Computed values

Crystal & Theory & Result \\
\hline
δ-NbN(100) grown on NaCl(100) & r2SCAN+rVV10 & shortest distance across 2.65 Å; interface dipole 0.681 eV \\
P6/mmm LaGa2(0001) on Pmn21 Cu2HgSiS4(010) & r2SCAN+rVV10 & shortest distance across 2.71 Å; interface dipole -1.53 eV \\
I4/mmm HfH2(101) on P-4m2 AlGaAs2(100) [zincblende (110)], fit 3 & r2SCAN+rVV10 & shortest distance across 2.34 Å; interface dipole -0.726 eV \\
Pt(100) grown on Ba$_3$P$_4$(110), coincidence cell 3 & r2SCAN+rVV10 & shortest distance across 2.23 Å; interface dipole 2.73 eV \\
CuS(0001) grown on GeSb$_2$Te$_4$(0001) & r2SCAN+rVV10 & shortest distance across 2.67 Å \\
I4/mmm Pt2Si(101) on C2/m Gd3BiO3(20-1), fit 2 & r2SCAN+rVV10 & shortest distance across 2.75 Å; interface dipole 0.522 eV \\
LaMg$_3$(100) grown on Y$_2$MoO$_6$(100) & r2SCAN+rVV10 & shortest distance across 1.95 Å; interface dipole -0.837 eV \\
Ti$_2$N(210) grown on cubic ZnS(110) & r2SCAN+rVV10 & shortest distance across 2.36 Å; interface dipole -0.802 eV \\
Pm-3m RuAl(100) on R-3 Te4O9(0001) & r2SCAN+rVV10 & shortest distance across 1.87 Å; interface dipole -0.770 eV \\
NbPd$_3$(112) grown on trigonal SiO$_2$(10$\bar{1}$0) & r2SCAN+rVV10 & shortest distance across 1.87 Å \\
I4/mmm HfH2(112) on I41/amd HfSiO4(110), fit 2 & r2SCAN+rVV10 & shortest distance across 2.16 Å; interface dipole -0.548 eV \\
P42/mnm TaO2(100) on R-3c AlF3(01-12) & r2SCAN+rVV10 & shortest distance across 1.88 Å; interface dipole -2.41 eV \\